[DFT-PBE] Rb2SiO3 (Cmcm): net magnetic moment = 0.0 μB per atom
[r2SCAN+U] MnNbO6Sb (Cmmm): net magnetic moment = 0.0 μB per atom
[r2SCAN+rVV10] Cl2ORe (C2/m): net magnetic moment = 0.0 μB per atom
[DFT (r2SCAN)] Au8Ca3La3 (R3): net magnetic moment = 0.0 μB per atom